Relaxed structures from a DFT study of interstitial O near the interface of HfO2 on Si(001)

They can include metastable forms and reference structures, such as a clean host or a free molecule. Learned potentials proposed many of the starting structures, and made any amorphous part.

A periodic cell (H4Hf39O91Si104, charge -2), relaxed in r2SCAN:
238
Lattice="10.8885 0 0 0 10.8885 0 -0.3885 -0.5417 31.6355" pbc="T T T"
O 6.574 9.671 0.051
O 1.385 9.418 0.176
O 1.224 4.205 0.33
Si 7.689 8.449 0.386
Si 0.171 10.5 0.398
Si 2.431 3.114 0.544
Si 5.478 10.832 0.502
Si 5.88 4.995 0.704
Si 0.006 5.248 0.66
Si 2.449 8.285 0.69
Si 7.514 3.216 0.766
Si 1.252 1.352 1.672
Si 9.376 9.502 1.735
Si 6.628 1.407 1.941
Si 4.026 4.13 1.926
Si 6.731 6.835 1.879
Si 3.988 9.574 1.876
Si 9.346 4.082 1.957
Si 1.19 6.804 1.97
Si 8.083 0.014 3.166
Si 2.581 0.057 3.176
Si 10.765 2.644 3.161
Si 5.321 8.167 3.224
Si 10.68 8.185 3.232
Si 5.261 2.713 3.325
Si 2.633 5.479 3.267
Si 8.076 5.521 3.309
Si 1.236 4.056 4.538
Si 6.704 9.544 4.547
Si 1.203 9.564 4.544
Si 9.413 1.344 4.582
Si 3.905 1.351 4.64
Si 6.667 4.116 4.609
Si 3.954 6.844 4.628
Si 9.418 6.838 4.674
Si 5.321 -0.013 5.934
Si 8.042 2.724 5.934
Si 10.793 5.427 5.944
Si 2.559 8.199 5.939
Si 10.748 -0.002 5.96
Si 2.561 2.731 5.968
Si 5.302 5.462 5.98
Si 8.023 8.2 5.968
Si 1.208 1.369 7.318
Si 6.672 1.358 7.309
Si 3.934 4.086 7.334
Si 9.407 4.081 7.295
Si 1.236 6.802 7.325
Si 6.669 6.831 7.319
Si 3.947 9.529 7.299
Si 9.385 9.535 7.34
Si 2.586 0.007 8.646
Si 8.045 5.456 8.639
Si 8.017 -0.001 8.702
Si 5.304 2.712 8.681
Si 10.746 2.727 8.678
Si 2.584 5.442 8.71
Si 5.288 8.164 8.677
Si 10.738 8.153 8.685
Si 3.921 1.343 10.041
Si 9.395 1.371 10.039
Si 6.688 4.107 9.996
Si 1.237 9.531 10.005
Si 1.209 4.069 10.07
Si 3.963 6.796 10.062
Si 9.379 6.782 10.055
Si 6.631 9.517 10.06
Si -0.109 0.005 11.373
Si 5.25 -0.018 11.424
Si 2.57 2.69 11.429
Si 8.044 2.768 11.361
Si 5.333 5.415 11.406
Si 10.74 5.432 11.437
Si 7.971 8.112 11.405
Si 2.582 8.175 11.374
Si 9.379 9.513 12.643
Si 6.621 1.447 12.654
Si 1.257 6.812 12.741
Si 1.221 1.328 12.829
Si 3.967 4.046 12.755
Si 9.378 4.071 12.818
Si 6.642 6.747 12.847
Si 3.891 9.486 12.819
Si 8.008 0.066 13.864
Si -0.173 8.164 14.022
Si 2.662 5.454 14.086
Si 2.551 -0.05 14.236
Si -0.112 2.735 14.186
Si 5.309 2.701 14.161
Si 8.014 5.379 14.24
Si 5.219 8.089 14.186
Si 6.682 9.605 15.187
Si 9.281 1.329 15.356
Si 1.334 4.131 15.476
Si 9.487 6.763 15.456
Si 1.125 9.423 15.529
Si 4.013 1.271 15.559
Si 6.611 4.042 15.65
Si 3.913 6.714 15.682
Si 8.086 8.319 16.454
Si 1.992 7.604 16.746
Si 10.293 10.581 16.658
Si 5.589 -0.015 16.833
Si 7.717 2.319 16.82
Si 2.9 2.924 16.786
Si 0.348 5.84 16.771
Si 5.112 5.168 17.158
O 6.87 7.562 17.206
O 9.124 9.474 17.187
O 6.665 1.139 17.338
O 4.048 3.907 17.531
O 2.106 2.189 17.972
H 8.407 2.865 18.009
O 10.499 0.388 18.121
H 2.243 8.008 18.145
O 5.101 9.913 18.084
O -0.047 5.323 18.24
O 5.672 5.748 18.6
Hf 6.006 7.945 18.998
O 7.756 8.819 19.247
Hf 0.998 1.413 19.425
Hf 9.137 10.209 19.468
O 1.795 10.34 19.527
O 10.454 2.789 19.725
O 8.532 6.08 19.683
O 4.028 8.034 19.671
O 2.881 5.043 19.844
O 8.006 0.956 19.927
O 4.3 1.199 19.887
Hf 3.761 10.135 19.921
O 5.944 3.13 20.033
Hf 10.12 4.801 20.018
O 10.359 8.675 19.994
Hf 3.893 3.423 20.23
Hf 6.857 4.966 20.53
O 8.487 3.784 20.649
O 2.009 2.544 20.738
O 10.581 0.386 20.839
Hf 6.183 1.158 20.827
O 6.574 7.219 20.87
O 5.615 9.927 20.872
Hf 8.677 7.704 21.018
Hf 3.362 6.612 21.077
O 4.899 5.066 21.284
Hf 9.226 2.023 21.371
O 0.67 5.121 21.399
Hf 0.852 9.533 21.406
O 8.429 9.718 21.426
O 1.624 7.639 21.499
O 2.793 10.384 21.775
O 7.353 2.116 22.178
O 9.326 6.016 22.178
O 3.789 3.019 22.336
O 4.33 7.714 22.416
Hf 1.687 3.667 22.478
O 10.258 8.355 22.48
O 10.594 2.852 22.646
O 6.98 4.79 22.583
Hf 5.938 8.741 22.605
O 5.294 0.885 22.716
O 2.969 5.442 22.896
Hf 0.321 6.595 22.868
O 7.751 7.849 23.089
Hf 3.419 0.826 23.221
O 9.131 0.843 23.305
Hf 5.08 4.399 23.344
Hf 8.98 9.684 23.448
O 0.414 10.285 23.533
O 7.053 10.28 23.504
O 1.799 1.927 23.554
Hf 7.953 5.948 23.936
Hf 7.093 1.328 24.071
O 0.886 4.938 24.084
Hf -0.022 1.438 24.233
O 1.56 7.624 24.318
O 5.732 5.993 24.428
O 3.178 10.057 24.369
O 5.949 2.973 24.586
O 9.941 6.629 24.714
O 5.358 8.707 24.709
Hf 2.648 5.994 24.907
O 3.648 4.196 25.073
O 8.592 4.403 25.156
Hf 1.463 9.485 25.248
O 3.978 1.273 25.257
O 8.841 9.577 25.501
O 0.313 2.883 25.582
O 8.464 1.647 25.683
O 6.347 0.4 25.812
Hf 10.531 4.809 25.766
O 7.657 6.929 25.789
O 0.785 0.429 25.874
Hf 4.645 10.246 25.875
Hf 5.711 7.245 26.083
Hf 4.331 2.882 26.347
O 3.686 6.869 26.414
O 1.43 5.685 26.511
Hf 9.346 7.774 26.486
Hf 7.804 3.3 26.783
O 0.288 8.661 26.762
O 2.943 9.416 26.837
O 5.92 4.174 26.869
Hf 7.878 -0.104 27.104
O 6.092 9.063 27.106
Hf 0.433 1.842 27.41
O 2.466 2.753 27.377
O 9.781 3.436 27.36
O 9.89 6.026 27.461
O 9.766 0.484 27.828
O 4.401 0.379 27.907
O 7.088 1.768 27.928
Hf 2.292 6.703 28.07
O 6.079 6.725 28.127
O 8.807 8.889 28.1
O 1.348 0.236 28.623
O 7.834 4.378 28.717
O 3.645 5.362 28.692
Hf -0.199 9.741 28.658
Hf 3.013 9.929 28.743
O 4.704 2.974 28.76
Hf 5.839 4.865 28.825
Hf 10.046 4.676 29.003
O 1.579 8.457 29.007
O 6.908 -0.409 29.067
O 0.492 3.029 29.14
Hf 2.483 3.679 29.148
O 1.164 5.425 29.147
Hf 6.335 8.512 29.135
Hf 5.617 1.177 29.204
O 4.38 8.607 29.396
O 7.52 7.447 30.496
O 10.139 10.189 30.534
O 2.763 2.478 30.739
O 4.63 0.2 30.785
O 5.395 4.848 30.783
H 7.365 2.296 30.947
O 9.784 5.154 30.933
H 2.699 7.046 31.178

A periodic cell (H4Hf39O91Si104), relaxed in HSE06:
238
Lattice="10.8885 0 0 0 10.8885 0 -0.3885 -0.5417 31.6355" pbc="T T T"
O 6.436 9.522 -0.001
O 1.331 9.363 0.196
O 1.145 4.123 0.336
Si 7.632 8.384 0.415
Si 0.162 10.493 0.413
Si 5.339 10.685 0.459
Si 2.366 3.061 0.582
Si 5.832 5.015 0.742
Si 10.843 5.189 0.668
Si 2.381 8.227 0.728
Si 7.435 3.204 0.761
Si 1.213 1.314 1.723
Si 9.318 9.497 1.704
Si 6.519 1.347 1.843
Si 3.962 4.124 1.919
Si 6.699 6.808 1.945
Si 3.909 9.505 1.925
Si 9.281 4.044 1.96
Si 1.117 6.75 1.984
Si 8.003 -0.001 3.115
Si 2.535 0.025 3.21
Si 10.708 2.617 3.169
Si 10.614 8.166 3.212
Si 5.204 2.676 3.277
Si 2.579 5.452 3.277
Si 8.045 5.485 3.335
Si 5.276 8.135 3.26
Si 1.185 4.028 4.539
Si 1.142 9.527 4.538
Si 6.662 9.535 4.539
Si 3.869 1.337 4.637
Si 9.337 1.316 4.556
Si 6.613 4.069 4.583
Si 3.898 6.811 4.638
Si 9.38 6.823 4.676
Si 5.286 -0.023 5.924
Si 10.685 -0.027 5.932
Si 7.99 2.699 5.916
Si 10.757 5.413 5.936
Si 2.508 8.177 5.931
Si 2.518 2.71 5.961
Si 5.257 5.423 5.96
Si 7.98 8.186 5.956
Si 1.154 1.342 7.289
Si 6.632 1.342 7.297
Si 3.892 4.065 7.321
Si 9.361 4.064 7.265
Si 1.198 6.784 7.316
Si 6.624 6.807 7.289
Si 3.904 9.514 7.271
Si 9.343 9.517 7.326
Si 2.544 -0.011 8.614
Si 10.703 2.714 8.642
Si 8.007 5.441 8.607
Si 5.247 8.148 8.638
Si 7.981 -0.013 8.679
Si 5.268 2.698 8.66
Si 2.551 5.431 8.691
Si 10.704 8.14 8.664
Si 3.878 1.331 10.002
Si 9.356 1.365 10.009
Si 1.171 4.055 10.029
Si 6.654 4.096 9.968
Si 3.93 6.791 10.033
Si 9.346 6.766 10.017
Si 1.209 9.513 9.982
Si 6.591 9.502 10.014
Si -0.135 0.005 11.325
Si 8.012 2.765 11.335
Si 7.936 8.1 11.347
Si 5.219 -0.026 11.371
Si 2.534 2.685 11.382
Si 5.301 5.41 11.366
Si 10.714 5.421 11.395
Si 2.558 8.164 11.357
Si 6.575 1.44 12.61
Si 9.348 9.507 12.565
Si 3.931 4.042 12.704
Si 1.236 6.781 12.71
Si 1.189 1.333 12.78
Si 9.36 4.07 12.782
Si 6.619 6.741 12.792
Si 3.877 9.497 12.779
Si 7.985 0.058 13.786
Si 10.684 8.164 13.934
Si 5.263 2.708 14.111
Si 2.642 5.421 14.071
Si 5.216 8.095 14.125
Si 2.537 -0.02 14.178
Si -0.129 2.735 14.151
Si 7.991 5.384 14.184
Si 6.682 9.608 15.13
Si 9.241 1.325 15.281
Si 9.465 6.783 15.38
Si 1.112 9.428 15.409
Si 3.959 1.315 15.543
Si 1.312 4.098 15.492
Si 6.589 4.036 15.577
Si 3.917 6.728 15.608
Si 8.117 8.362 16.409
Si 10.324 -0.278 16.549
Si 1.978 7.62 16.623
Si 5.553 0.002 16.723
Si 7.678 2.305 16.747
Si 0.331 5.874 16.674
Si 2.91 2.972 16.873
Si 5.139 5.213 17.074
O 9.18 9.497 17.187
O 6.635 1.126 17.292
O 6.978 7.672 17.296
O 4.033 4.025 17.539
H 8.377 2.844 17.939
O 5.007 9.918 17.941
O 10.589 0.43 18.013
H 2.166 8.04 18.029
O -0.041 5.423 18.178
O 2.356 2.337 18.275
O 5.727 5.77 18.496
Hf 5.977 8.016 18.998
Hf 9.231 10.236 19.305
O 7.725 8.981 19.381
Hf 1.002 1.407 19.453
O 3.916 7.926 19.543
O 1.681 10.319 19.533
Hf 3.693 10.026 19.695
O 10.586 2.858 19.786
O 8.562 6.144 19.824
O 8.097 0.909 19.89
O 4.331 1.09 19.933
Hf 10.103 4.874 19.922
O 5.971 3.021 20.058
Hf 3.939 3.187 20.182
O 10.107 8.766 20.326
O 2.478 4.598 20.417
Hf 6.829 4.965 20.439
O 8.514 3.781 20.642
O 5.505 9.752 20.6
O 6.508 7.127 20.705
O 10.492 0.394 20.765
Hf 6.251 0.918 20.777
O 4.808 5.084 21.023
O 2.071 1.988 21.08
Hf 3.339 6.661 21.102
Hf 8.355 7.858 21.147
Hf 9.223 2.025 21.36
O 0.338 5.295 21.501
O 1.519 7.67 21.54
Hf 0.876 9.613 21.473
O 2.971 10.061 21.611
O 7.65 9.864 21.871
O 7.346 1.927 22.199
O 3.954 2.959 22.209
Hf 1.676 3.897 22.195
O 4.439 7.66 22.321
O 9.161 6.392 22.393
O 6.908 4.94 22.481
O 5.242 0.495 22.611
O -0.151 2.775 22.571
Hf 3.208 0.855 22.756
Hf 5.695 9.121 22.76
O 2.988 5.502 22.869
O 10.271 8.797 22.898
Hf 0.168 6.796 22.979
O 1.157 -0.085 23.209
Hf 4.992 4.592 23.18
O 7.431 7.946 23.218
O 9.21 0.736 23.432
Hf 8.617 9.698 23.726
O 2.021 2.411 23.77
O 0.854 5.069 24.041
Hf 7.877 5.998 24.024
Hf 0.098 1.451 24.126
Hf 6.804 1.455 24.124
O 5.785 3.143 24.325
O 1.624 7.771 24.309
O 3.424 10.332 24.371
O 6.697 10.325 24.358
O 5.841 5.918 24.541
O 3.088 1.93 24.569
O 9.945 6.646 24.827
O 5.116 8.486 24.771
Hf 2.573 6.062 24.946
O 3.714 4.432 24.985
O 8.54 4.39 25.237
Hf 1.714 9.58 25.272
O 0.258 2.849 25.553
O 5.279 1.19 25.652
O 8.86 9.602 25.717
O 0.776 0.402 25.766
O 8.014 1.511 25.778
Hf 10.517 4.795 25.776
O 7.706 7.038 25.84
Hf 4.824 10.166 25.897
Hf 4.322 2.928 26.067
Hf 5.732 7.163 26.133
O 3.661 6.862 26.483
O 1.425 5.67 26.55
Hf 9.462 7.768 26.577
O 0.384 8.713 26.717
O 3.071 9.518 26.794
Hf 7.807 3.244 26.928
O 5.862 3.954 26.956
O 6.249 9.116 27.08
O 2.637 2.694 27.349
Hf 8.055 -0.18 27.373
Hf 0.535 1.816 27.379
O 9.816 3.379 27.382
O 9.927 5.978 27.513
O 9.881 0.485 27.852
O 4.549 0.282 27.989
O 7.191 1.63 28.1
O 6.15 6.643 28.132
Hf 2.409 6.655 28.147
O 8.981 8.892 28.22
O 1.482 0.212 28.544
O 7.83 4.285 28.746
O 3.733 5.244 28.683
Hf -0.016 9.711 28.705
Hf 3.165 9.93 28.841
Hf 5.848 4.784 28.941
Hf 10.186 4.619 29.027
O 1.664 8.451 28.999
O 0.615 2.965 29.07
O 4.82 2.905 29.189
Hf 2.615 3.567 29.178
O 1.272 5.343 29.195
O 4.343 8.352 29.206
Hf 6.333 8.402 29.19
O 6.979 10.339 29.219
Hf 5.693 1.106 29.327
O 7.505 7.38 30.529
O 10.255 10.261 30.524
O 4.417 -0.111 30.654
O 2.699 2.37 30.786
H 7.335 2.321 30.94
O 5.414 5.022 30.859
O 9.793 5.099 30.907
H 2.655 7.015 31.212

A periodic cell (H4Hf39O91Si104), relaxed in HSE06:
238
Lattice="10.8885 0 0 0 10.8885 0 -0.3885 -0.5417 31.6355" pbc="T T T"
O 6.435 9.517 0
O 1.33 9.359 0.198
O 1.144 4.12 0.337
Si 7.631 8.38 0.417
Si 0.16 10.49 0.414
Si 5.338 10.68 0.461
Si 2.365 3.057 0.584
Si 5.832 5.012 0.744
Si 10.841 5.186 0.67
Si 2.379 8.223 0.729
Si 7.434 3.2 0.762
Si 1.211 1.311 1.725
Si 9.317 9.493 1.705
Si 6.518 1.343 1.844
Si 3.961 4.12 1.92
Si 6.698 6.804 1.947
Si 3.908 9.501 1.927
Si 9.279 4.041 1.962
Si 1.116 6.746 1.986
Si 8.001 -0.004 3.117
Si 2.534 0.022 3.211
Si 10.707 2.614 3.171
Si 10.613 8.163 3.213
Si 5.202 2.672 3.278
Si 2.577 5.449 3.279
Si 8.044 5.481 3.337
Si 5.274 8.131 3.262
Si 1.184 4.025 4.541
Si 1.141 9.524 4.539
Si 6.66 9.531 4.541
Si 3.867 1.333 4.638
Si 9.335 1.312 4.557
Si 6.611 4.065 4.585
Si 3.897 6.808 4.639
Si 9.379 6.82 4.678
Si 5.284 -0.027 5.925
Si 10.684 -0.03 5.933
Si 7.988 2.696 5.917
Si 10.756 5.41 5.938
Si 2.506 8.174 5.932
Si 2.516 2.707 5.962
Si 5.255 5.419 5.961
Si 7.978 8.183 5.957
Si 1.152 1.339 7.29
Si 6.63 1.339 7.298
Si 3.891 4.062 7.323
Si 9.359 4.061 7.266
Si 1.196 6.78 7.318
Si 6.622 6.803 7.29
Si 3.902 9.511 7.272
Si 9.341 9.514 7.327
Si 2.542 -0.015 8.615
Si 10.701 2.711 8.643
Si 8.005 5.438 8.609
Si 5.245 8.145 8.639
Si 7.979 -0.016 8.68
Si 5.266 2.695 8.662
Si 2.549 5.428 8.692
Si 10.702 8.137 8.665
Si 3.877 1.328 10.004
Si 9.355 1.362 10.011
Si 1.169 4.051 10.03
Si 6.652 4.093 9.969
Si 3.928 6.788 10.035
Si 9.344 6.763 10.018
Si 1.207 9.51 9.983
Si 6.59 9.498 10.015
Si -0.137 0.003 11.326
Si 8.01 2.762 11.337
Si 7.935 8.097 11.349
Si 5.217 -0.029 11.373
Si 2.532 2.682 11.383
Si 5.299 5.408 11.367
Si 10.712 5.418 11.396
Si 2.556 8.161 11.358
Si 6.574 1.437 12.611
Si 9.346 9.504 12.567
Si 3.929 4.039 12.705
Si 1.234 6.778 12.711
Si 1.187 1.33 12.782
Si 9.359 4.067 12.784
Si 6.617 6.739 12.793
Si 3.875 9.494 12.781
Si 7.984 0.056 13.788
Si 10.682 8.161 13.935
Si 5.261 2.704 14.112
Si 2.64 5.418 14.072
Si 5.215 8.093 14.127
Si 2.535 -0.023 14.179
Si -0.131 2.732 14.153
Si 7.989 5.381 14.185
Si 6.681 9.605 15.132
Si 9.239 1.323 15.284
Si 9.463 6.78 15.382
Si 1.11 9.426 15.41
Si 3.957 1.312 15.544
Si 1.311 4.095 15.493
Si 6.587 4.034 15.576
Si 3.915 6.725 15.609
Si 8.116 8.358 16.41
Si 10.323 -0.281 16.55
Si 1.975 7.617 16.624
Si 5.552 0 16.724
Si 7.675 2.304 16.749
Si 0.329 5.871 16.675
Si 2.909 2.968 16.875
Si 5.137 5.211 17.075
O 9.18 9.493 17.188
O 6.631 1.126 17.294
O 6.978 7.668 17.297
O 4.032 4.021 17.539
H 8.371 2.85 17.94
O 5.006 9.914 17.942
O 10.589 0.425 18.015
H 2.162 8.038 18.03
O -0.043 5.42 18.18
O 2.356 2.334 18.277
O 5.726 5.766 18.496
Hf 5.976 8.012 19
Hf 9.231 10.231 19.307
O 7.724 8.977 19.383
Hf 1.002 1.404 19.455
O 3.915 7.922 19.544
O 1.68 10.315 19.535
Hf 3.692 10.022 19.697
O 10.585 2.853 19.786
O 8.561 6.139 19.826
O 8.097 0.904 19.89
O 4.33 1.086 19.935
Hf 10.103 4.87 19.924
O 5.97 3.017 20.059
Hf 3.938 3.183 20.183
O 10.107 8.761 20.329
O 2.477 4.594 20.419
Hf 6.828 4.96 20.441
O 8.514 3.778 20.644
O 5.505 9.748 20.601
O 6.507 7.123 20.706
O 10.492 0.39 20.767
Hf 6.251 0.914 20.778
O 4.807 5.08 21.024
O 2.07 1.984 21.082
Hf 3.339 6.657 21.104
Hf 8.353 7.853 21.149
Hf 9.222 2.021 21.361
O 0.338 5.29 21.503
O 1.518 7.666 21.542
Hf 0.876 9.609 21.475
O 2.971 10.057 21.613
O 7.65 9.859 21.872
O 7.345 1.923 22.2
O 3.953 2.955 22.211
Hf 1.675 3.893 22.197
O 4.439 7.656 22.322
O 9.161 6.388 22.395
O 6.907 4.936 22.482
O 5.242 0.491 22.613
O -0.152 2.77 22.573
Hf 3.207 0.851 22.758
Hf 5.694 9.117 22.762
O 2.988 5.498 22.87
O 10.271 8.793 22.901
Hf 0.168 6.792 22.981
O 1.157 -0.088 23.21
Hf 4.992 4.588 23.181
O 7.43 7.942 23.219
O 9.209 0.732 23.434
Hf 8.616 9.694 23.727
O 2.021 2.407 23.772
O 0.853 5.065 24.043
Hf 7.876 5.994 24.026
Hf 0.097 1.447 24.128
Hf 6.804 1.451 24.125
O 5.784 3.138 24.326
O 1.624 7.767 24.311
O 3.424 10.327 24.373
O 6.696 10.321 24.359
O 5.84 5.914 24.543
O 3.087 1.926 24.571
O 9.945 6.642 24.829
O 5.116 8.482 24.773
Hf 2.572 6.058 24.948
O 3.714 4.428 24.987
O 8.54 4.386 25.239
Hf 1.714 9.576 25.274
O 0.257 2.845 25.555
O 5.279 1.185 25.654
O 8.859 9.598 25.718
O 0.775 0.398 25.768
O 8.014 1.507 25.78
Hf 10.517 4.791 25.778
O 7.705 7.034 25.842
Hf 4.824 10.161 25.898
Hf 4.322 2.924 26.068
Hf 5.731 7.159 26.135
O 3.661 6.858 26.485
O 1.425 5.666 26.553
Hf 9.462 7.764 26.579
O 0.384 8.709 26.719
O 3.071 9.514 26.796
Hf 7.806 3.24 26.93
O 5.861 3.949 26.958
O 6.248 9.112 27.082
Hf 8.055 -0.184 27.375
Hf 0.535 1.812 27.381
O 2.637 2.689 27.35
O 9.816 3.375 27.384
O 9.926 5.974 27.515
O 9.88 0.481 27.854
O 4.549 0.278 27.991
O 7.19 1.625 28.102
O 6.149 6.639 28.134
Hf 2.409 6.651 28.149
O 8.981 8.888 28.221
O 1.482 0.209 28.546
O 7.829 4.282 28.748
O 3.732 5.24 28.685
Hf -0.017 9.707 28.707
Hf 3.164 9.926 28.843
Hf 5.847 4.78 28.942
Hf 10.186 4.615 29.029
O 1.663 8.447 29.001
O 0.615 2.961 29.072
O 4.82 2.901 29.192
Hf 2.614 3.563 29.18
O 1.271 5.339 29.197
O 4.341 8.347 29.207
Hf 6.332 8.398 29.192
O 6.978 10.335 29.221
Hf 5.692 1.102 29.329
O 7.504 7.377 30.53
O 10.254 10.258 30.526
O 4.415 -0.115 30.655
O 2.698 2.366 30.788
H 7.336 2.318 30.941
O 5.414 5.018 30.861
O 9.792 5.096 30.909
H 2.654 7.013 31.213

A periodic cell (H4Hf39O91Si104, charge -2), relaxed in HSE06:
238
Lattice="10.8885 0 0 0 10.8885 0 -0.3885 -0.5417 31.6355" pbc="T T T"
O 1.456 9.452 0.192
O 6.609 9.662 0.167
O 1.351 4.296 0.258
Si 7.704 8.423 0.436
Si 0.196 10.482 0.406
Si 2.424 3.068 0.649
Si 0.057 5.258 0.68
Si 2.494 8.306 0.732
Si 5.569 10.852 0.653
Si 7.534 3.226 0.826
Si 5.871 4.995 0.769
Si 1.221 1.335 1.741
Si 9.416 9.473 1.759
Si 6.756 6.817 1.935
Si 4.025 9.58 1.938
Si 4.046 4.094 1.988
Si 9.402 4.071 1.98
Si 1.232 6.809 1.999
Si 6.712 1.42 2.06
Si 8.154 -0.01 3.221
Si 2.598 0.052 3.218
Si 10.768 2.629 3.224
Si 2.659 5.469 3.299
Si 8.121 5.505 3.334
Si 5.346 8.155 3.271
Si 10.713 8.17 3.263
Si 5.295 2.702 3.393
Si 9.446 1.319 4.646
Si 1.26 4.044 4.565
Si 6.706 4.11 4.642
Si 1.229 9.549 4.574
Si 6.74 9.53 4.574
Si 3.927 1.337 4.679
Si 3.982 6.826 4.66
Si 9.449 6.825 4.701
Si 5.348 -0.034 5.952
Si 10.786 -0.026 5.999
Si 2.583 2.719 5.991
Si 8.06 2.702 5.963
Si -0.072 5.408 5.964
Si 5.332 5.446 6.003
Si 2.582 8.178 5.958
Si 8.05 8.182 5.988
Si 6.689 1.336 7.324
Si 1.239 1.352 7.338
Si 3.961 4.068 7.345
Si 9.431 4.06 7.306
Si 1.258 6.781 7.337
Si 6.696 6.815 7.332
Si 3.973 9.506 7.306
Si 9.409 9.512 7.357
Si 2.615 -0.017 8.647
Si 8.068 5.433 8.638
Si 8.034 -0.026 8.705
Si 5.321 2.687 8.685
Si 10.765 2.703 8.68
Si 2.605 5.419 8.712
Si 5.31 8.142 8.677
Si 10.759 8.125 8.691
Si 3.942 1.315 10.039
Si 9.413 1.345 10.03
Si 6.709 4.081 9.984
Si 1.26 9.507 9.993
Si 1.226 4.043 10.061
Si 3.984 6.773 10.051
Si 9.398 6.755 10.05
Si 6.648 9.491 10.053
Si -0.092 -0.024 11.35
Si 8.057 2.738 11.341
Si 5.268 -0.051 11.412
Si 2.581 2.658 11.408
Si -0.136 5.399 11.422
Si 5.353 5.388 11.381
Si 2.602 8.15 11.353
Si 7.986 8.083 11.387
Si 6.639 1.412 12.628
Si 9.395 9.486 12.612
Si 3.985 4.015 12.711
Si 1.272 6.784 12.703
Si 1.231 1.296 12.801
Si 9.386 4.035 12.795
Si 6.657 6.718 12.818
Si 3.906 9.456 12.798
Si 8.029 0.035 13.835
Si 2.676 5.421 14.025
Si -0.159 8.131 13.974
Si 5.311 2.662 14.11
Si 2.558 -0.081 14.201
Si -0.109 2.692 14.151
Si 8.017 5.344 14.203
Si 5.238 8.057 14.153
Si 6.704 9.57 15.149
Si 9.297 1.285 15.338
Si 1.347 4.095 15.399
Si 9.5 6.73 15.395
Si 4.016 1.245 15.512
Si 1.129 9.39 15.478
Si 6.604 3.995 15.588
Si 3.919 6.672 15.615
Si 8.116 8.284 16.411
Si 10.305 10.527 16.642
Si 2.874 2.882 16.735
Si 0.365 5.799 16.684
Si 2.001 7.564 16.669
Si 5.593 -0.041 16.769
Si 7.716 2.289 16.767
Si 5.087 5.108 17.076
O 6.923 7.517 17.168
O 9.153 9.41 17.157
O 6.657 1.12 17.27
O 3.994 3.885 17.496
O 2.05 2.152 17.894
H 8.387 2.85 17.959
O 5.092 9.888 17.995
O 10.532 0.311 18.103
O -0.016 5.251 18.136
H 2.252 7.966 18.068
O 5.659 5.683 18.488
Hf 6.011 7.874 18.941
O 7.737 8.81 19.256
Hf 0.985 1.406 19.406
Hf 9.173 10.161 19.491
O 4.027 7.996 19.58
O 1.784 10.391 19.622
O 10.403 2.737 19.659
O 8.618 6.03 19.679
O 4.265 1.218 19.786
Hf 3.776 10.118 19.824
O 8.002 0.936 19.875
Hf 10.141 4.76 19.924
O 5.93 3.119 20.017
O 2.791 5.051 19.963
O 10.336 8.641 20.107
Hf 3.882 3.441 20.177
Hf 6.888 4.934 20.484
O 6.588 7.014 20.638
Hf 6.137 1.115 20.747
O 2 2.568 20.694
O 8.53 3.776 20.722
O 10.588 0.387 20.828
O 5.569 9.966 20.812
Hf 8.501 7.721 21.04
Hf 3.385 6.691 21.069
O 4.896 5.101 21.19
Hf 9.197 1.962 21.332
O 0.531 5.153 21.407
O 8.444 9.771 21.416
O 1.577 7.581 21.54
Hf 0.927 9.537 21.466
O 3.036 9.857 21.716
O 7.317 1.993 22.147
O 3.769 3.178 22.292
O 9.245 6.126 22.264
Hf 1.643 3.73 22.368
O 4.505 7.67 22.393
O 4.998 0.836 22.552
O -0.238 2.767 22.575
O 6.94 4.869 22.573
O 10.287 8.514 22.678
O 2.984 5.509 22.917
Hf 0.215 6.671 22.873
Hf 4.836 9.516 22.868
O 7.657 7.88 23.046
Hf 5.042 4.614 23.23
O 9.14 0.786 23.378
Hf 8.646 9.607 23.419
O 6.777 10.342 23.479
O 0.802 10.432 23.461
O 1.919 2.118 23.634
Hf 3.844 1.726 23.856
Hf 7.859 6.08 23.936
Hf 0.098 1.406 24.131
Hf 7.126 1.356 24.074
O 0.829 4.992 24.069
O 5.671 2.838 24.186
O 3.461 -0.344 24.367
O 1.631 7.702 24.356
O 5.675 5.992 24.542
O 9.886 6.646 24.755
Hf 2.561 5.972 24.9
O 5.042 8.748 24.901
O 3.556 4.151 25.1
O 8.447 4.476 25.224
Hf 1.561 9.588 25.204
O 8.715 9.638 25.518
O 0.182 2.863 25.565
O 8.332 1.768 25.705
Hf 10.411 4.807 25.744
O 6.356 0.408 25.804
O 7.572 7.075 25.802
O 0.808 0.485 25.881
O 4.018 1.548 25.919
Hf 5.615 7.283 26.133
Hf 4.661 10.381 26.122
Hf 9.33 7.834 26.432
O 1.318 5.642 26.524
O 3.587 6.792 26.487
O 0.242 8.803 26.625
Hf 4.012 3.254 26.831
O 2.912 9.469 26.833
Hf 7.738 3.317 26.859
O 5.854 4.187 26.928
Hf 7.843 -0.114 27.149
O 6.066 9.094 27.2
Hf 0.305 1.855 27.401
O 9.713 3.506 27.374
O 9.805 6.077 27.477
O 2.195 2.807 27.681
O 9.719 0.48 27.826
O 7.135 1.743 28.022
Hf 2.189 6.581 28.053
O 8.817 8.893 28.1
O 4.4 0.254 28.159
O 5.906 6.731 28.209
O 1.29 0.214 28.643
O 3.475 5.078 28.588
Hf -0.243 9.723 28.639
O 7.753 4.414 28.824
Hf 2.909 9.878 28.769
O 4.806 2.932 28.883
Hf 5.773 4.867 28.937
O 1.497 8.371 28.915
Hf 9.859 4.747 29.041
O 6.933 -0.449 29.15
Hf 6.245 8.521 29.221
Hf 5.672 1.149 29.336
O 0.185 3.017 29.277
O 1.016 5.445 29.261
Hf 2.077 3.668 29.471
O 4.31 8.656 29.553
O 7.462 7.431 30.535
O 10.157 10.149 30.548
O 2.679 2.306 30.824
O 5.287 4.91 30.87
O 4.795 0.311 30.998
H 7.386 2.275 31.018
O 9.753 5.179 31.01
H 2.737 7.059 31.222
